Computed values

## AgTeSe$_2$ (space group I4/mmm)
MACE-MPA-0 (machine-learned potential) results
bulk modulus B$_0$: 58 GPa

## Sc4InAl2GaN8 (space group P2/m)
DFT (PBEsol) results
bulk modulus B$_0$: 212 GPa

## Cd3SSeTe (space group Cm)
Stillinger-Weber (force field) results
bulk modulus B$_0$: 51 GPa

## fcc Ca
DFT-LDA results
bulk modulus B$_0$: 23 GPa
experimental value: bulk modulus = 17.2 GPa

## TiSiO$_4$ (space group Cmmm)
DFT-LDA results
bulk modulus B$_0$: 275 GPa

## Al$_6$CaSr$_3$O$_{13}$ (space group R3m)
rigid-ion Morse (force field) results
bulk modulus B$_0$: 79 GPa

## Co$_3$IrSi$_4$ (space group R3)
GFN1-xTB (tight binding) results
bulk modulus B$_0$: 172 GPa

## Zn$_2$SiGeN$_4$ (space group Pc)
PET-MAD-S 1.6 (machine-learned potential) results
bulk modulus B$_0$: 190 GPa